formula & space group & case & method & energy given off on taking up solid Zr [eV per Zr atom] & mass that the first step takes up as Zr [%] \\
\hline
AsP$_3$U$_3$ & Cc, monoclinic & species: Zr, start: crystal & r2SCAN meta-GGA & 2.82 & 5.2 \\